Computed values

amorphous InGaZnO4 with a low mass density of 5.24 g cm⁻³, O atom (neighbours Zn at 1.95 Å (which has 4 O), In at 2.08 Å (5 O), In at 2.13 Å (5 O)), defect-free, melt-quenched sample 8, broadened by 1 eV, energy scale aligned to the experimental peak of ZnO | LAK with a full core hole on r2SCAN geometries (remark: such values missed their lab check; a learned potential made the glass) | O K-edge XANES onset energy at σ = 0.25 Mb 531.31 eV | O K-edge XAS centroid (528–548 eV) 538.18 eV | X-ray absorption peak energy Ep (O K edge, 1st of 3 peaks) 533.5 eV | energy position of oxygen K-edge XANES peak 2 of 3 536.2 eV | hν at O K-edge XAS peak 3 of 3 543.7 eV